Q: What does r²SCAN give for a Li atom occupying a Ga lattice site complexed with a Mn atom occupying a Ga lattice site (Li_Ga–Mn_Ga) in GaN (charge 0, Cs symmetry, local vibrational mode: the 3rd highest of 7, mostly of atoms other than the defect's Li, in a phonon gap) (remark: its lab check passed, but had no case like this)?
A: The isotope shift Δω of the harmonic mode frequency for the ⁶Li defect relative to the ⁷Li defect is 1.6 1/cm.

Q: What does HSE06 give for S on O's site next to Zr on Hf's site in monoclinic HfO2 (P21/c) (in its lowest form at each charge) (remark: not checked against measurements)?
A: The relaxation volume at charge +2, Fermi level at the top of the valence band is 7.5 Å³, the ΔV_rel (q = +2, E_F = E_C) is 7.6 Å³, the rate of change of the formation energy with equibiaxial tensile strain in (001), charge +2, Fermi level at the top of the valence band is -193 meV/% and the strain derivative of the defect formation energy under uniaxial tension along [100], charge state +2, Fermi level at the VBM is -7 meV/%.

Q: What does r²SCAN give for Fe diffusion by exchange with a vacancy in TiRu (Pm-3m) (Ti-site substitutional–vacancy pair, vacancy also on the Ti site) (remark: not checked against measurements; an upper bound; activation energies built on it missed their lab check)?
A: The migration barrier in all three dimensions is 2.65 eV and the highest transition-state energy among the impurity hops, referenced to the ground-state impurity–vacancy complex is 2.39 eV.

Task: estimate the r²SCAN+rVV10 result for H diffusion in bulk Ru (remark: the same calculation in r2SCAN missed its lab check).
Answer: migration barrier of interstitial H 0.54 eV